Calculated properties

- Cl at the Σ17 (410)[001] symmetric tilt grain boundary in fcc Cu, 1.26 solute atoms per nm²: PBEsol (remark: the same calculation in r2SCAN missed its lab check) impurity segregation energy at its preferred segregation site, relative to its preferred site in bulk copper (negative if bound) -1.13 eV